Relaxed structures from a DFT study of one Sc atom on free-standing monolayer 1H-WSe2 with two neighbouring empty Se columns

They can include metastable forms and reference structures, such as a clean host or a free molecule. Learned potentials proposed many of the starting structures, and made any amorphous part.

A slab (ScSe50W27, net moment 1 μB), relaxed in r2SCAN+rVV10:
78
Lattice="14.8463 8.5715 0 -14.8463 8.5715 0 0 0 17" pbc="T T F"
Se 0.957 0.586 6.592
Se 0.784 4.227 6.726
Se -2.46 4.329 6.722
Se -0.738 12.916 6.744
Se -2.3 15.757 6.651
Se 4.082 4.191 6.837
Se -5.772 4.302 6.777
Se 7.426 4.303 6.815
Se 2.488 7.112 6.787
Se 5.805 7.133 6.798
Se -10.892 7.206 6.77
Se -7.493 7.184 6.802
Se -4.152 7.191 6.764
Se -0.828 7.185 6.751
Se 9.168 7.187 6.785
Se -9.181 10.02 6.84
Se -5.799 10.043 6.793
Se -2.464 10.045 6.763
Se 0.85 10.008 6.759
Se 4.148 10.001 6.773
Se 7.491 10.019 6.781
Se 10.918 10.058 6.778
Se -4.064 12.904 6.779
Se 2.446 12.916 6.752
Se 5.754 12.88 6.781
W -0.363 16.308 8.201
W 0.247 2.372 8.309
W -2.266 2.535 8.433
W 2.44 5.184 8.446
W -7.438 5.254 8.439
W -4.128 5.284 8.425
W -0.846 5.271 8.41
W 9.13 5.276 8.441
W -12.665 7.801 8.433
W -5.799 8.131 8.444
W -2.479 8.134 8.424
W 0.83 8.105 8.424
W 4.141 8.095 8.445
W 7.487 8.116 8.441
W 10.91 8.131 8.394
W -4.103 10.994 8.439
W -0.788 10.981 8.422
W 2.487 10.969 8.427
W 5.8 10.96 8.435
W 9.16 10.97 8.438
W 4.07 13.843 8.435
W -2.349 13.878 8.407
W 0.85 13.929 8.417
W 5.759 5.237 8.476
W -9.179 8.122 8.469
W -7.446 10.964 8.477
W 4.111 2.376 8.586
Se 2.158 1.313 9.909
Se -2.149 15.852 10.024
Se 0.725 4.18 10.056
Se -5.762 4.305 10.09
Se 7.456 4.323 10.114
Se -2.461 4.351 10.114
Se -10.879 7.147 10.133
Se 2.464 7.12 10.088
Se -7.474 7.164 10.097
Se -4.135 7.184 10.095
Se -0.827 7.173 10.086
Se 5.813 7.166 10.108
Se 9.207 7.201 10.069
Se -5.761 10.035 10.111
Se -2.449 10.04 10.093
Se 0.847 10.008 10.086
Se 4.14 10.013 10.097
Se 7.489 10.024 10.095
Se 10.929 10.025 10.082
Se -4.037 12.923 10.083
Se -0.732 12.924 10.09
Se 2.439 12.906 10.102
Se 5.752 12.875 10.09
Se 4.086 4.308 10.174
Se -9.082 9.993 10.185
Sc -0.447 0.834 10.408

A slab (ScSe50W27, net moment 1 μB), relaxed in r2SCAN+rVV10:
78
Lattice="14.8463 8.5715 0 -14.8463 8.5715 0 0 0 17" pbc="T T F"
Se 4.15 4.322 6.546
Se -9.051 10.017 6.546
Se 0.869 0.53 6.608
Se 0.792 4.097 6.632
Se -5.75 4.321 6.641
Se 7.49 4.33 6.644
Se -2.433 4.354 6.603
Se -10.902 7.216 6.605
Se -4.113 7.195 6.621
Se -0.786 7.153 6.628
Se 5.855 7.181 6.631
Se -5.728 10.05 6.621
Se -2.413 10.041 6.63
Se 0.873 10.007 6.628
Se 4.165 10.008 6.621
Se 7.503 10.043 6.645
Se -0.707 12.939 6.635
Se 2.482 12.907 6.616
Se 5.778 12.893 6.627
Se 2.504 7.09 6.651
Se -7.475 7.199 6.653
Se 9.225 7.21 6.67
Se 10.888 10.047 6.674
Se -4.001 12.926 6.656
Se -2.216 15.821 6.686
W 0.151 2.331 8.294
W 4.367 2.535 8.272
W -2.348 2.556 8.312
W 2.521 5.122 8.281
W -0.789 5.247 8.303
W -7.425 5.268 8.29
W -4.11 5.304 8.297
W 5.788 5.269 8.281
W -12.709 7.634 8.29
W -5.764 8.15 8.284
W -2.441 8.124 8.29
W 0.856 8.099 8.287
W 4.176 8.101 8.285
W 7.516 8.134 8.304
W -9.18 8.2 8.278
W -7.406 10.954 8.279
W -4.064 10.993 8.293
W -0.753 10.983 8.3
W 2.517 10.962 8.289
W 5.805 10.978 8.292
W 9.141 11.004 8.316
W -5.677 13.858 8.304
W -2.317 13.869 8.325
W 0.92 13.914 8.307
W 4.114 13.857 8.289
W 10.883 8.155 8.352
W -0.444 16.412 8.37
Se 0.812 4.118 9.94
Se 7.471 4.315 9.932
Se 2.506 7.085 9.916
Se -7.48 7.209 9.912
Se 5.836 7.168 9.948
Se -5.742 10.045 9.947
Se 4.151 4.308 10.005
Se -5.765 4.353 9.959
Se -2.444 4.383 10
Se -10.879 7.216 9.961
Se -4.119 7.206 9.958
Se -0.782 7.165 9.957
Se 9.174 7.185 9.971
Se -9.061 10.021 10.002
Se -2.418 10.033 9.956
Se 0.882 9.998 9.954
Se 4.161 10.003 9.955
Se 7.47 10.042 9.961
Se 10.822 10.071 10.028
Se -4.028 12.892 9.956
Se -0.694 12.903 9.992
Se 2.493 12.896 9.97
Se 5.775 12.896 9.951
Se 1.132 0.653 10.057
Se -2.31 15.709 10.1
Sc -1.427 0.966 10.454

A slab (ScSe50W27, net moment 1 μB), relaxed in r2SCAN+rVV10:
78
Lattice="14.8463 8.5715 0 -14.8463 8.5715 0 0 0 17" pbc="T T F"
Se 4.154 4.328 6.641
Se -10.886 7.194 6.639
Se 5.828 7.167 6.643
Se 4.161 10 6.633
Se 7.451 10.03 6.636
Se 10.739 10.012 6.611
Se 2.539 12.854 6.583
Se 5.801 12.891 6.633
Se 0.937 4.081 6.722
Se -2.366 4.199 6.704
Se -5.733 4.334 6.655
Se -4.089 7.146 6.667
Se -0.771 7.054 6.699
Se 2.508 7.129 6.667
Se -7.459 7.204 6.655
Se 9.144 7.175 6.654
Se 12.57 7.351 6.672
Se -13.934 9.094 6.689
Se -5.756 10.041 6.653
Se -2.419 10.016 6.659
Se 0.844 9.995 6.658
Se -9.208 10.054 6.684
Se -7.366 12.876 6.653
Se -4.015 12.929 6.666
Se -0.694 13.002 6.659
W -2.519 2.256 8.328
W -4.085 5.242 8.334
W -7.413 5.281 8.304
W 5.847 5.278 8.32
W -12.742 7.532 8.307
W -9.16 8.14 8.307
W -5.767 8.131 8.31
W -2.427 8.09 8.329
W 0.862 8.084 8.33
W 4.175 8.11 8.315
W 7.473 8.128 8.309
W 10.789 8.16 8.327
W 13.817 8.794 8.337
W 2.516 10.939 8.303
W -7.431 10.978 8.312
W -4.07 10.99 8.309
W -0.772 11.011 8.309
W 5.8 10.976 8.301
W 9.082 10.991 8.311
W -5.706 13.844 8.311
W 4.128 13.821 8.297
W -2.349 13.948 8.306
W 1.092 13.87 8.296
W 1.516 2.342 8.424
W 3.998 2.559 8.357
W -0.727 5.147 8.384
W 2.537 5.236 8.352
Se -4.012 12.929 9.95
Se -0.686 13.008 9.946
Se -2.433 4.249 10.044
Se -5.772 4.33 9.973
Se 4.201 4.342 10.043
Se -0.777 7.114 9.999
Se -10.862 7.185 9.956
Se -7.463 7.2 9.954
Se -4.11 7.172 9.978
Se 2.529 7.175 9.994
Se 5.836 7.177 9.984
Se 9.132 7.169 9.975
Se 12.549 7.319 9.964
Se -9.186 10.038 9.968
Se -5.755 10.043 9.966
Se -2.42 10.038 9.97
Se 0.849 10.02 9.969
Se 4.165 10.016 9.975
Se 7.441 10.033 9.975
Se 10.703 10.016 10.026
Se -7.355 12.874 9.973
Se 2.542 12.859 10.011
Se 5.793 12.891 9.964
Se 1.004 4.217 10.139
Se -13.901 8.872 10.099
Sc -0.675 2.277 10.417

A slab (ScSe50W27, net moment 1 μB), relaxed in r2SCAN+rVV10:
78
Lattice="14.8463 8.5715 0 -14.8463 8.5715 0 0 0 17" pbc="T T F"
Se -14 8.949 6.593
Se 0.926 4.183 6.652
Se 4.167 4.251 6.744
Se 12.452 7.278 6.725
Se 10.741 10.035 6.722
Se -2.376 4.156 6.78
Se -5.737 4.346 6.779
Se 7.479 4.328 6.76
Se -4.056 7.143 6.783
Se -0.765 7.108 6.786
Se 2.515 7.138 6.78
Se -7.403 7.217 6.783
Se 5.79 7.182 6.764
Se 9.084 7.193 6.751
Se -10.811 7.327 6.772
Se -5.712 10.047 6.774
Se -2.4 10.047 6.8
Se -9.088 10.064 6.753
Se 0.861 10.059 6.816
Se 4.124 10.071 6.794
Se 7.418 10.07 6.766
Se -4.04 12.929 6.787
Se -0.714 13.011 6.837
Se 2.453 13.012 6.841
Se 5.753 12.968 6.804
W 1.418 2.231 8.201
W 13.791 8.669 8.308
W -2.454 2.192 8.432
W 4.083 2.37 8.418
W -0.711 5.127 8.395
W -4.045 5.222 8.441
W 2.529 5.167 8.408
W -7.395 5.312 8.442
W 5.817 5.262 8.423
W 9.117 5.298 8.424
W -5.716 8.138 8.437
W -2.41 8.099 8.443
W 0.871 8.096 8.442
W 4.149 8.127 8.44
W 7.437 8.149 8.425
W -9.079 8.195 8.437
W 10.733 8.166 8.41
W -12.213 8.565 8.433
W -7.381 11.002 8.428
W -4.065 11.007 8.445
W 5.78 11.026 8.446
W 9.081 11.003 8.426
W -2.395 13.936 8.445
W -0.781 11.035 8.477
W 2.503 11.037 8.478
W 4.098 13.959 8.47
W 0.872 13.896 8.586
Se 0.816 16.121 9.912
Se 0.921 4.005 10.025
Se -2.341 4.161 10.084
Se 4.163 4.242 10.091
Se -5.734 4.335 10.092
Se 7.477 4.332 10.086
Se -4.061 7.142 10.097
Se -0.758 7.066 10.07
Se 2.511 7.105 10.084
Se -7.399 7.223 10.093
Se 5.801 7.171 10.094
Se 9.096 7.198 10.086
Se -10.755 7.347 10.134
Se 12.463 7.351 10.056
Se -5.727 10.049 10.098
Se -2.424 10.024 10.109
Se 0.859 10.023 10.115
Se 4.149 10.042 10.113
Se 10.723 10.024 10.113
Se -9.083 10.076 10.104
Se 7.432 10.058 10.096
Se -4.059 12.947 10.089
Se 5.78 12.96 10.099
Se -0.813 12.95 10.174
Se 2.525 12.941 10.185
Sc -0.079 1.476 10.407

A slab (ScSe50W27, net moment 1 μB), relaxed in r2SCAN+rVV10:
78
Lattice="14.8463 8.5715 0 -14.8463 8.5715 0 0 0 17" pbc="T T F"
Se 0.751 0.532 6.62
Se 0.945 4.188 6.687
Se 4.166 4.382 6.688
Se -10.819 7.195 6.71
Se -9.163 10.083 6.74
Se -2.36 4.148 6.808
Se -5.724 4.339 6.781
Se 7.489 4.339 6.769
Se -0.766 7.103 6.799
Se -7.419 7.209 6.759
Se -4.062 7.158 6.778
Se 2.51 7.195 6.773
Se 5.824 7.225 6.763
Se 9.153 7.205 6.783
Se 10.839 10.032 6.786
Se -5.738 10.063 6.777
Se -2.409 10.051 6.803
Se 0.85 10.059 6.818
Se 4.133 10.082 6.804
Se 7.468 10.072 6.776
Se -4.013 12.944 6.81
Se 5.763 12.927 6.793
Se 2.436 12.985 6.831
Se 12.605 7.313 6.886
Se -0.692 13.032 6.896
W 1.516 2.317 8.247
W -12.696 7.831 8.258
W 4.013 2.578 8.371
W -0.709 5.123 8.424
W -4.041 5.237 8.436
W 2.528 5.244 8.41
W -7.406 5.305 8.429
W 5.828 5.309 8.413
W 9.136 5.296 8.445
W -5.743 8.139 8.423
W -2.418 8.104 8.447
W 4.161 8.145 8.442
W -9.115 8.177 8.385
W 7.475 8.162 8.435
W -7.43 11.003 8.421
W 9.127 11.006 8.439
W -2.332 2.204 8.476
W 0.869 8.114 8.452
W 10.797 8.158 8.462
W -4.074 11.008 8.453
W -0.78 11.011 8.491
W 2.489 11.029 8.489
W 5.809 11.015 8.452
W -2.389 13.92 8.508
W 4.095 13.889 8.462
W 13.968 8.564 8.593
W 0.946 14.001 8.591
Se 0.957 4.009 10.032
Se -10.809 7.308 10.03
Se -2.346 4.178 10.082
Se -5.728 4.35 10.087
Se 7.464 4.331 10.08
Se 4.159 4.356 10.099
Se -0.762 7.069 10.082
Se 2.511 7.149 10.099
Se -7.439 7.229 10.062
Se -4.082 7.154 10.091
Se 5.824 7.2 10.096
Se 9.116 7.201 10.107
Se -5.767 10.047 10.084
Se -2.439 10.017 10.12
Se 0.85 10.018 10.134
Se 4.162 10.048 10.118
Se -9.191 10.076 10.066
Se 7.476 10.063 10.107
Se 10.809 10.054 10.128
Se -4.071 12.918 10.126
Se 5.795 12.937 10.105
Se 12.422 7.294 10.178
Se -0.767 12.935 10.174
Se 2.501 12.926 10.2
Se 0.686 16.042 10.316
Sc -12.357 9.465 10.38

A slab (ScSe50W27, net moment 1 μB), relaxed in r2SCAN+rVV10:
78
Lattice="14.8463 8.5715 0 -14.8463 8.5715 0 0 0 17" pbc="T T F"
Se 4.167 4.34 6.609
Se 5.826 7.177 6.636
Se 9.13 7.176 6.633
Se 12.54 7.333 6.638
Se 4.158 10.015 6.642
Se 7.446 10.041 6.633
Se 10.727 10.02 6.582
Se 2.536 12.884 6.643
Se 0.946 4.086 6.671
Se -2.374 4.175 6.658
Se -5.747 4.346 6.657
Se -0.776 7.088 6.665
Se 2.507 7.139 6.654
Se -10.915 7.221 6.719
Se -7.486 7.215 6.699
Se -4.097 7.161 6.659
Se -13.984 9.026 6.688
Se -9.162 10.022 6.704
Se -5.748 10.043 6.667
Se -2.407 10.039 6.654
Se 0.853 10.016 6.654
Se -7.36 12.872 6.655
Se -4.012 12.932 6.656
Se 5.786 12.909 6.667
Se -0.669 13.023 6.685
W -2.517 2.194 8.294
W 1.574 2.283 8.335
W 4.078 2.557 8.327
W -0.728 5.135 8.306
W -4.06 5.237 8.308
W 2.539 5.222 8.326
W -7.41 5.285 8.33
W 5.843 5.284 8.311
W 9.145 5.282 8.304
W -5.761 8.131 8.328
W -2.428 8.104 8.309
W 0.862 8.094 8.31
W 4.169 8.11 8.309
W 7.472 8.134 8.3
W 10.772 8.16 8.297
W 13.759 8.772 8.305
W 2.514 10.944 8.32
W -7.399 10.99 8.334
W -4.056 11.003 8.311
W -0.758 11.022 8.313
W 5.801 10.974 8.314
W 9.082 10.997 8.303
W -2.351 13.937 8.307
W -12.707 7.591 8.425
W -9.16 8.127 8.383
W 4.132 13.829 8.352
W 1.083 13.904 8.358
Se -2.373 4.165 9.945
Se -0.778 7.085 9.95
Se 0.929 4.119 9.963
Se -5.728 4.328 9.969
Se 7.501 4.336 9.973
Se 4.188 4.369 10.026
Se -7.432 7.189 9.998
Se -4.078 7.151 9.97
Se 2.508 7.153 9.974
Se 5.834 7.184 9.975
Se 9.133 7.183 9.964
Se 12.521 7.319 9.956
Se -5.715 10.047 9.979
Se -2.406 10.037 9.966
Se 0.846 10.007 9.973
Se 4.163 10.003 9.983
Se 7.458 10.03 9.974
Se 10.731 10.015 10.011
Se -9.086 10.055 10.042
Se 2.526 12.836 10.043
Se -4.013 12.937 9.954
Se 5.815 12.867 9.993
Se -0.694 13.01 9.969
Se 0.653 0.536 10.094
Se -10.829 7.095 10.139
Sc -11.673 9.518 10.418

A slab (ScSe50W27, net moment 1 μB), relaxed in r2SCAN+rVV10:
78
Lattice="14.8463 8.5715 0 -14.8463 8.5715 0 0 0 17" pbc="T T F"
Se 4.17 4.428 6.682
Se -8.994 9.972 6.7
Se 0.767 0.51 6.83
Se -2.41 4.341 6.831
Se -4.094 7.181 6.846
Se 5.868 7.212 6.823
Se 9.209 7.208 6.841
Se -10.939 7.256 6.842
Se -5.709 10.025 6.826
Se -2.397 10.017 6.845
Se 4.174 10.025 6.841
Se 7.511 10.067 6.84
Se -7.338 12.902 6.818
Se -4.025 12.884 6.824
Se -0.705 12.927 6.838
Se 2.497 12.922 6.833
Se -2.288 15.761 6.797
Se 0.826 4.044 6.895
Se -5.735 4.328 6.856
Se -0.77 7.119 6.864
Se 2.501 7.107 6.864
Se -7.464 7.18 6.873
Se 0.886 10.007 6.853
Se 10.927 10.06 6.86
Se 5.768 12.915 6.858
W 4.459 2.63 8.345
W 0.125 2.252 8.546
W -2.286 2.544 8.528
W 2.554 5.141 8.489
W -0.761 5.209 8.533
W -7.414 5.263 8.514
W -4.098 5.292 8.521
W 5.831 5.286 8.457
W -5.756 8.138 8.503
W -2.428 8.109 8.518
W 0.867 8.094 8.515
W 4.184 8.104 8.496
W 10.903 8.14 8.496
W -9.18 8.189 8.478
W 7.527 8.155 8.488
W -7.387 10.961 8.464
W -4.059 10.98 8.495
W -0.75 10.98 8.509
W 2.527 10.976 8.512
W 5.82 10.987 8.508
W 9.174 10.994 8.508
W -5.671 13.848 8.479
W -2.381 13.858 8.494
W 0.933 13.938 8.51
W 4.107 13.894 8.522
W -0.522 16.258 8.512
W -12.732 7.685 8.552
Se 2.523 7.097 10.139
Se -7.477 7.206 10.128
Se 5.873 7.185 10.138
Se 9.198 7.195 10.132
Se -7.345 12.896 10.121
Se 0.862 4.085 10.225
Se -5.743 4.322 10.175
Se -2.424 4.336 10.227
Se 4.213 4.367 10.207
Se -0.769 7.141 10.182
Se -4.109 7.193 10.183
Se -10.892 7.261 10.22
Se -9.083 10.04 10.165
Se -5.739 10.045 10.153
Se -2.411 10.032 10.169
Se 0.884 10.009 10.173
Se 4.178 10.01 10.17
Se 7.51 10.046 10.163
Se 10.917 10.042 10.164
Se -4.04 12.888 10.152
Se -0.716 12.932 10.169
Se 2.49 12.916 10.199
Se 5.776 12.905 10.172
Se -2.32 15.743 10.195
Se 0.644 0.419 10.318
Sc 2.747 2.077 10.254

A slab (ScSe50W27, net moment 1 μB), relaxed in r2SCAN+rVV10:
78
Lattice="14.8463 8.5715 0 -14.8463 8.5715 0 0 0 17" pbc="T T F"
Se -2.255 15.719 6.646
Se 0.781 4.225 6.701
Se -2.411 4.264 6.716
Se -4.135 7.128 6.736
Se 2.51 7.101 6.735
Se -0.809 7.154 6.72
Se -2.46 9.992 6.72
Se 0.875 9.978 6.726
Se -4.075 12.843 6.723
Se -0.736 12.861 6.706
Se 2.451 12.893 6.736
Se 2.15 1.261 6.801
Se -5.742 4.24 6.769
Se 4.097 4.187 6.767
Se -10.904 7.148 6.794
Se -7.483 7.12 6.769
Se 5.833 7.112 6.759
Se 9.207 7.155 6.766
Se -9.179 9.96 6.784
Se -5.802 9.979 6.75
Se 4.177 9.983 6.75
Se 7.533 9.984 6.772
Se 10.994 10.002 6.778
Se -7.408 12.832 6.755
Se 5.765 12.846 6.776
W -0.405 16.197 8.27
W 3.979 2.296 8.434
W -2.14 2.447 8.4
W 0.483 2.411 8.385
W -7.417 5.211 8.426
W -4.093 5.224 8.402
W 2.459 5.185 8.397
W 5.778 5.194 8.412
W -0.805 5.252 8.392
W -9.162 8.063 8.438
W -5.794 8.07 8.41
W -2.468 8.092 8.39
W 0.854 8.074 8.389
W 4.162 8.066 8.406
W 7.514 8.071 8.417
W 10.955 8.075 8.39
W -7.461 10.924 8.416
W -4.109 10.94 8.392
W -0.784 10.927 8.381
W 2.503 10.943 8.401
W 5.83 10.924 8.422
W 9.22 10.911 8.429
W -5.708 13.794 8.399
W -2.38 13.795 8.365
W 4.071 13.808 8.431
W 0.813 13.907 8.387
W -12.667 7.94 8.468
Se 9.228 7.144 10.044
Se -4.053 12.85 10.047
Se -0.746 12.856 10.044
Se 2.142 1.297 10.132
Se 0.781 4.237 10.066
Se 4.093 4.222 10.061
Se -5.726 4.253 10.072
Se -2.41 4.28 10.068
Se -10.877 7.127 10.105
Se -7.459 7.123 10.082
Se -4.117 7.133 10.063
Se 2.495 7.102 10.058
Se 5.826 7.112 10.064
Se -0.808 7.157 10.058
Se -9.157 9.973 10.075
Se -5.78 9.986 10.06
Se -2.451 9.996 10.052
Se 0.861 9.975 10.052
Se 4.159 9.978 10.069
Se 7.528 9.975 10.076
Se 11.03 9.974 10.071
Se -7.394 12.842 10.063
Se 5.767 12.838 10.079
Se 2.423 12.88 10.077
Se -2.153 15.703 10.05
Sc -0.548 0.711 10.354

A slab (ScSe50W27, net moment 1 μB), relaxed in r2SCAN+rVV10:
78
Lattice="14.8463 8.5715 0 -14.8463 8.5715 0 0 0 17" pbc="T T F"
Se 4.15 4.316 6.536
Se -9.06 10.009 6.537
Se 0.83 0.508 6.637
Se 0.79 4.125 6.591
Se -5.743 4.312 6.628
Se 7.486 4.325 6.627
Se -2.432 4.36 6.569
Se 2.507 7.097 6.628
Se -10.901 7.194 6.578
Se -7.477 7.189 6.635
Se -4.117 7.195 6.604
Se -0.788 7.166 6.606
Se 5.86 7.176 6.617
Se -5.736 10.047 6.6
Se -2.413 10.048 6.608
Se 0.872 10.02 6.612
Se 4.178 10.003 6.606
Se 7.521 10.041 6.635
Se -4 12.929 6.646
Se 2.513 12.897 6.592
Se 5.794 12.881 6.614
Se -0.695 12.957 6.629
Se 9.226 7.205 6.659
Se 10.916 10.042 6.688
Se -2.215 15.837 6.682
W 0.171 2.381 8.257
W 4.374 2.538 8.266
W -2.312 2.599 8.303
W 2.516 5.131 8.262
W -7.417 5.261 8.278
W -4.107 5.3 8.28
W -0.803 5.255 8.279
W 5.787 5.266 8.27
W -12.713 7.578 8.259
W -5.77 8.147 8.265
W -2.444 8.133 8.268
W 0.859 8.105 8.266
W 4.181 8.096 8.269
W 7.52 8.132 8.292
W 10.893 8.122 8.347
W -9.183 8.187 8.261
W -7.408 10.949 8.264
W -4.068 10.986 8.272
W -0.76 10.992 8.286
W 2.53 10.957 8.272
W 5.819 10.97 8.282
W 9.158 11.002 8.31
W 4.137 13.845 8.279
W -5.685 13.853 8.291
W -2.323 13.894 8.32
W 0.976 13.899 8.289
W -0.509 16.419 8.428
Se 0.805 4.146 9.921
Se -5.754 4.35 9.949
Se 2.505 7.091 9.899
Se -10.888 7.212 9.939
Se -7.481 7.203 9.896
Se -4.12 7.209 9.936
Se -0.784 7.177 9.934
Se 5.838 7.166 9.934
Se -5.744 10.04 9.929
Se -2.422 10.038 9.939
Se 0.88 10.004 9.933
Se 4.17 9.996 9.941
Se -7.379 12.88 9.92
Se -4.031 12.883 9.936
Se 5.791 12.887 9.944
Se 1.158 0.715 9.972
Se 4.145 4.316 9.993
Se -2.44 4.398 9.997
Se 9.165 7.177 9.961
Se -9.057 10.008 9.99
Se 7.486 10.038 9.953
Se 10.866 10.063 10.011
Se -0.69 12.913 9.973
Se 2.515 12.876 9.96
Se -2.364 15.686 10.122
Sc -1.38 0.91 10.464

A slab (ScSe50W27, net moment 1 μB), relaxed in r2SCAN+rVV10:
78
Lattice="14.8463 8.5715 0 -14.8463 8.5715 0 0 0 17" pbc="T T F"
Se 4.144 4.351 6.704
Se -8.964 9.99 6.709
Se 0.838 4.028 6.812
Se -2.418 4.246 6.788
Se -5.753 4.348 6.803
Se 7.496 4.333 6.792
Se -0.782 7.088 6.815
Se 2.489 7.095 6.824
Se -7.452 7.198 6.828
Se -4.086 7.171 6.795
Se 5.827 7.187 6.777
Se 9.149 7.219 6.785
Se 12.522 7.314 6.753
Se -13.99 8.959 6.771
Se -5.68 10.047 6.786
Se -2.379 10.039 6.79
Se 0.873 10.008 6.8
Se 4.167 10.007 6.796
Se 7.465 10.062 6.794
Se 10.811 10.083 6.767
Se -4.001 12.946 6.792
Se 2.555 12.881 6.775
Se 5.779 12.92 6.815
Se -0.673 13.01 6.813
Se -10.914 7.26 6.869
W 2.498 5.127 8.446
W 5.805 5.291 8.438
W 9.165 5.307 8.438
W 7.474 8.147 8.448
W 10.812 8.205 8.444
W -7.343 10.974 8.44
W -4.019 11.014 8.443
W -10.383 11.114 8.383
W -2.349 13.957 8.444
W 0.337 2.219 8.499
W -2.381 2.358 8.46
W -0.778 5.139 8.47
W -7.411 5.282 8.473
W -4.084 5.265 8.462
W -12.817 7.539 8.512
W -5.735 8.14 8.458
W -2.426 8.113 8.457
W 0.85 8.089 8.461
W 4.171 8.094 8.456
W -9.113 8.198 8.481
W 13.842 8.614 8.457
W 2.525 10.944 8.468
W -0.742 11.017 8.455
W 5.803 10.99 8.468
W 9.122 11.012 8.459
W 1.075 13.88 8.481
W 4.129 13.861 8.49
Se -2.427 4.244 10.139
Se -5.745 4.339 10.126
Se 4.16 4.303 10.147
Se 7.502 4.346 10.083
Se -0.787 7.1 10.11
Se 2.497 7.086 10.089
Se -7.428 7.202 10.114
Se -4.084 7.177 10.123
Se 5.832 7.174 10.118
Se 9.15 7.212 10.098
Se 12.493 7.293 10.131
Se -2.388 10.047 10.111
Se 0.863 10.005 10.123
Se 4.168 9.993 10.132
Se 7.473 10.045 10.12
Se -5.672 10.061 10.105
Se 10.81 10.069 10.141
Se -4.008 12.946 10.087
Se 5.799 12.899 10.14
Se -0.696 13.006 10.108
Se 0.847 4.074 10.154
Se -10.863 7.225 10.199
Se -8.941 10.042 10.204
Se 2.539 12.859 10.185
Se -14.155 8.911 10.296
Sc -11.645 9.812 10.253

A slab (ScSe50W27, net moment 1 μB), relaxed in r2SCAN+rVV10:
78
Lattice="14.8463 8.5715 0 -14.8463 8.5715 0 0 0 17" pbc="T T F"
Sc -12.357 9.467 6.621
Se 0.678 16.047 6.688
Se 12.412 7.297 6.823
Se -0.775 12.939 6.826
Se 2.493 12.929 6.8
Se -2.355 4.179 6.918
Se 7.454 4.334 6.921
Se -5.736 4.352 6.913
Se 4.151 4.359 6.902
Se -0.772 7.071 6.918
Se -7.448 7.233 6.939
Se -4.092 7.157 6.909
Se 2.502 7.151 6.901
Se 5.816 7.203 6.905
Se 9.106 7.204 6.894
Se -2.448 10.021 6.88
Se 0.841 10.021 6.866
Se -9.204 10.079 6.934
Se -5.776 10.051 6.916
Se 4.153 10.05 6.882
Se 7.467 10.066 6.894
Se 10.799 10.056 6.872
Se -4.08 12.922 6.875
Se 5.787 12.94 6.895
Se 0.949 4.011 6.969
Se -10.817 7.308 6.969
W 13.955 8.567 8.41
W 0.937 14.003 8.41
W -2.344 2.205 8.525
W 0.86 8.117 8.548
W 10.787 8.162 8.539
W -4.083 11.011 8.547
W -0.789 11.015 8.508
W 2.48 11.032 8.511
W 5.8 11.018 8.548
W -2.398 13.923 8.493
W 4.087 13.891 8.539
W 4.005 2.583 8.632
W -0.717 5.126 8.576
W -4.05 5.24 8.565
W 2.519 5.247 8.591
W -7.414 5.308 8.571
W 5.819 5.313 8.588
W 9.127 5.299 8.556
W -5.753 8.142 8.577
W -2.427 8.107 8.553
W 4.152 8.148 8.558
W -9.125 8.18 8.615
W 7.466 8.165 8.566
W -7.44 11.006 8.579
W 9.118 11.009 8.561
W -12.703 7.834 8.743
W 1.509 2.319 8.754
Se 12.594 7.316 10.116
Se -0.701 13.035 10.104
Se -2.369 4.15 10.193
Se -5.732 4.342 10.22
Se 7.48 4.341 10.231
Se -0.775 7.106 10.201
Se -7.428 7.212 10.241
Se -4.071 7.161 10.222
Se 2.5 7.199 10.227
Se 5.815 7.228 10.238
Se 9.143 7.207 10.219
Se 10.829 10.035 10.217
Se -5.748 10.066 10.223
Se -2.418 10.054 10.196
Se 0.841 10.063 10.181
Se 4.124 10.084 10.197
Se 7.459 10.075 10.225
Se -4.022 12.947 10.19
Se 5.755 12.929 10.207
Se 2.427 12.987 10.169
Se 0.935 4.191 10.313
Se 4.156 4.386 10.315
Se -10.827 7.197 10.291
Se -9.172 10.086 10.261
Se 0.743 0.535 10.379

A slab (Se50W27), relaxed in r2SCAN+rVV10:
77
Lattice="14.8463 8.5715 0 -14.8463 8.5715 0 0 0 17" pbc="T T F"
Se 0.861 0.5 6.806
Se -5.725 4.328 6.842
Se 4.155 4.332 6.788
Se -0.775 7.102 6.845
Se -7.445 7.19 6.848
Se -4.084 7.153 6.841
Se 2.509 7.152 6.839
Se 5.821 7.168 6.829
Se 9.129 7.17 6.837
Se 12.545 7.325 6.846
Se -5.749 10.035 6.839
Se -2.412 10.038 6.847
Se 0.851 10.021 6.841
Se 4.166 10.016 6.83
Se 7.459 10.028 6.829
Se 10.745 10.008 6.788
Se -7.372 12.864 6.843
Se 2.538 12.877 6.789
Se 5.803 12.891 6.834
Se 0.928 4.115 6.854
Se -2.362 4.168 6.857
Se -10.88 7.206 6.85
Se -9.196 10.032 6.854
Se -4.022 12.929 6.855
Se -0.685 13.023 6.852
W -2.499 2.191 8.5
W 1.561 2.299 8.502
W 4.007 2.562 8.5
W -4.057 5.237 8.5
W -0.733 5.172 8.5
W 2.528 5.229 8.5
W -7.401 5.27 8.499
W 5.827 5.272 8.499
W 9.13 5.272 8.499
W -12.764 7.578 8.5
W -9.142 8.124 8.5
W -5.757 8.127 8.499
W -2.424 8.096 8.499
W 0.859 8.098 8.499
W 4.17 8.114 8.499
W 7.467 8.123 8.499
W 10.785 8.148 8.5
W 13.794 8.765 8.501
W -7.424 10.963 8.499
W -4.071 10.993 8.499
W -0.76 11.031 8.499
W 2.516 10.952 8.499
W 5.813 10.978 8.499
W 9.096 10.985 8.499
W 4.133 13.833 8.499
W -2.353 13.941 8.499
W 1.088 13.907 8.499
Se 0.927 4.116 10.147
Se -2.363 4.169 10.143
Se -10.88 7.206 10.149
Se -9.195 10.032 10.145
Se -4.022 12.928 10.143
Se -0.685 13.023 10.146
Se 0.862 0.5 10.195
Se -5.725 4.328 10.157
Se 4.155 4.332 10.212
Se -0.775 7.103 10.155
Se -7.445 7.19 10.15
Se -4.085 7.153 10.158
Se 2.509 7.153 10.16
Se 5.821 7.168 10.169
Se 9.129 7.169 10.162
Se 12.545 7.324 10.153
Se -5.749 10.035 10.159
Se -2.412 10.038 10.151
Se 0.851 10.022 10.157
Se 4.166 10.016 10.168
Se 7.459 10.028 10.17
Se 10.745 10.007 10.212
Se -7.372 12.864 10.156
Se 2.538 12.877 10.208
Se 5.803 12.891 10.164
